DFT results

YScPt2 (space group No. 11); TM; density of states within about 0.4 eV of the Fermi energy 0.542 states/eV per atom
CaHgBr2 (11-20) (space group No. 166), d_slab = 8.3 Å; HSE06 hybrid DFT; theoretical lowest direct bandgap 3.381 eV
WRu2Zn (110) (space group No. 225), d_slab = 8.6 Å; r2SCAN+SOC; workfunction 4.84 eV
L12 FePt3 (space group Pm-3m), Ge substituting for Pt, 1 in 24; PET-OMat-S (machine-learned potential) (remark: not the ground state); substitution energy E_sub -0.09 eV
rutile germanium dioxide, P-for-Ge substitution (P_Ge), on 1 of 16 sublattice sites; PET-OMAD-S (machine-learned potential); substitution energy E_sub 0.31 eV
uranium trioxide (UO3) (space group No. 19), (100) slab, d_slab = 13.0 Å; HSE06 hybrid DFT; conduction band minimum below the vacuum level 4.21 eV
BaLa5Sb6 (010) (space group No. 12), d_slab = 13.9 Å; r2SCAN meta-GGA; γ_surf 0.94 J m-2
Rh3Ga (space group Pmmn), (100) surface, 4.4 Å film; rev-vdW-DF2; workfunction 5.13 eV
ordered Hf0.5Zr0.5V2 (space group No. 216), Ti-for-Hf substitution (Ti_Hf), on 1 of 4 sublattice sites; DFT (PBEsol); density of states within about 0.4 eV of the Fermi energy 1.842 states/eV per atom
HfWNbC3 (space group P3m1); rev-vdW-DF2; density of states within about 0.4 eV of the Fermi energy 0.350 states/eV per atom
CuInSn (110) (space group No. 216), d_slab = 8.9 Å; DFT-LDA (remark: doubtful: it includes the strain energy of another functional's geometry); γ_surf 0.87 J m-2
In2SnO5 (space group No. 63); MACE-MPA-0+D3(BJ) (machine-learned potential); wavenumber of the lowest-lying optical phonon at the Brillouin zone centre (negative if imaginary) 69.78 cm^-1